Compound	System	Theory	Remark	Result
the aqueous equilibrium [WO(OH)3(H2O)2] + H3PO4 ⇌ [WO(H2PO4)(OH)2(H2O)2] + H2O	ligand, in any protonation state: phosphate	r2SCAN-D4/SMD//B3LYP-D4 with 12 explicit outer waters	not checked against measurements, and ωB97M-V/SMD's mean absolute error on binding constants is 2.5 log units; a structure keeps a stray imaginary mode	decimal logarithm of the equilibrium constant K at 25 °C 1.1
complex formation in water (C6H6O3 + [MoO4]²⁻ → [MoO3(C6H5O3)(OH)]²⁻)	ligand, in any protonation state: maltolate	ωB97M-V/SMD//B3LYP-D4 with no outer waters	not checked against measurements, and ωB97M-V/SMD's mean absolute error on binding constants is 9.3 log units	decimal logarithm of the equilibrium constant K at 25 °C -6.5; standard reaction Gibbs energy at 25 °C 37.0 kJ/mol
aqueous conversion of [Hf(OH)4(H2O)2] and C9H7NO into [Hf(C9H6NO)(OH)3(H2O)] with elimination of 2 H2O	ligand, in any protonation state: 8-hydroxyquinolinate	ωB97M-V/SMD//B3LYP-D4 with 12 explicit outer waters	not checked against measurements, and ωB97M-V/SMD's mean absolute error on binding constants is 2.5 log units	decimal logarithm of the equilibrium constant K at 25 °C 8.7; standard reaction Gibbs energy at 25 °C -49.5 kJ/mol
aqueous conversion of [Zr(OH)4(H2O)2] and C4H7NO4 into [Zr(C4H5NO4)(OH)2(H2O)2] with elimination of 2 H2O	ligand, in any protonation state: iminodiacetate	LC-ωPBE-D3(BJ)/SMD//B3LYP-D4 with no outer waters	not checked against measurements, and ωB97M-V/SMD's mean absolute error on binding constants is 9.3 log units	decimal logarithm of the equilibrium constant K at 25 °C 15.7
the aqueous equilibrium [TiO(OH)4]²⁻ + C2H6O2 ⇌ [TiO(C2H4O2)(OH)2]²⁻ + 2 H2O	ligand, in any protonation state: ethylene glycol	ωB97M-V/SMD//B3LYP-D4 with no outer waters	not checked against measurements, and ωB97M-V/SMD's mean absolute error on binding constants is 9.3 log units	decimal logarithm of the equilibrium constant K at 25 °C 2.1; standard reaction Gibbs energy at 25 °C -12.3 kJ/mol
the aqueous equilibrium [SiO2(OH)2]²⁻ + C7H6O3 ⇌ [SiO(C7H4O3)(OH)2]²⁻ + H2O	ligand, in any protonation state: salicylate	LC-ωPBE-D3(BJ)/SMD//B3LYP-D4 with no outer waters	not checked against measurements, and ωB97M-V/SMD's mean absolute error on binding constants is 9.3 log units	decimal logarithm of the equilibrium constant K at 25 °C 13.4
binding of C2H5NO2 to aqueous [As(C2H4NO2)(OH)5]⁻, giving [AsO(C2H4NO2)2(OH)2]⁻ with release of 2 H2O	ligand, in any protonation state: glycinate	r2SCAN-D4/SMD//B3LYP-D4 with 12 explicit outer waters	not checked against measurements, and ωB97M-V/SMD's mean absolute error on binding constants is 2.5 log units	decimal logarithm of the equilibrium constant K at 25 °C -7.1
[Ge(OH)6]²⁻(aq) + C6H5NO2(aq) ⇌ [Ge(C6H4NO2)(OH)5]²⁻(aq) + H2O	ligand, in any protonation state: picolinate	LC-ωPBE-D3(BJ)/SMD//B3LYP-D4 with no outer waters	not checked against measurements, and ωB97M-V/SMD's mean absolute error on binding constants is 9.3 log units	decimal logarithm of the equilibrium constant K at 25 °C 5.6
aqueous speciation reaction [As(C2H4NO2)(OH)2] + C2H5NO2 = [As(C2H4NO2)2(OH)] + H2O	ligand, in any protonation state: glycinate	LC-ωPBE-D3(BJ)/SMD//B3LYP-D4 with no outer waters	not checked against measurements, and ωB97M-V/SMD's mean absolute error on binding constants is 9.3 log units	decimal logarithm of the equilibrium constant K at 25 °C -4.1
the aqueous equilibrium [SiO2(OH)2]²⁻ + C6H6O3 ⇌ [SiO2(C6H5O3)(OH)]²⁻ + H2O	ligand, in any protonation state: maltolate	PBE0-D3(BJ)/SMD//B3LYP-D4 with 12 explicit outer waters	not checked against measurements, and ωB97M-V/SMD's mean absolute error on binding constants is 2.5 log units; a structure keeps a stray imaginary mode	decimal logarithm of the equilibrium constant K at 25 °C 0.2
aqueous speciation reaction [Te(HO2)(OH)3(H2O)] + H2O2 = [Te(HO2)2(OH)2(H2O)] + H2O	ligand, in any protonation state: peroxide	PBE0-D3(BJ)/SMD//B3LYP-D4 with 12 explicit outer waters	not checked against measurements, and ωB97M-V/SMD's mean absolute error on binding constants is 2.5 log units	decimal logarithm of the equilibrium constant K at 25 °C 1.7
the aqueous equilibrium [Hf(OH)4(H2O)2] + C5H9NO2 ⇌ [Hf(C5H9NO2)(OH)4(H2O)] + H2O	ligand, in any protonation state: L-prolinate	r2SCAN-D4/SMD//B3LYP-D4 with no outer waters	not checked against measurements, and ωB97M-V/SMD's mean absolute error on binding constants is 9.3 log units	decimal logarithm of the equilibrium constant K at 25 °C 3.1
[WO2(C2O4)(OH)2]²⁻(aq) + C2H2O4(aq) ⇌ [WO2(C2HO4)(C2O4)(OH)]²⁻(aq) + H2O	ligand, in any protonation state: oxalate	ωB97M-V/SMD//B3LYP-D4 with 12 explicit outer waters plus a DLPNO-CCSD(T) correction found without them	not checked against measurements, and ωB97M-V/SMD's mean absolute error on binding constants is 2.5 log units	decimal logarithm of the equilibrium constant K at 25 °C 1.5